formula	case	method	remark	transition-state energy relative to the adsorbed products [eV]
(101) surface of α-cristobalite SiO$_{2}$ with a single-silanol density of 4.9 nm⁻²	etch step (*O)SiF3 + HCl(g) + H2O(g) → *OH + H2O(g) + SiClF3(g) (HCl breaking the last Si-O back bond, with H2O as the proton's relay; once the site has reacted with 2 HF), periodic slab with a lateral area of 1.63 nm²	HSE06-D3(BJ)//r2SCAN+rVV10 with a ωB97M-V cluster correction	r2SCAN+rVV10 missed its lab check on barriers; a higher saddle may lie on the way; the saddle covers only a later part of the step; the saddle covers only part of the step; the saddle may be that of another motion	0.32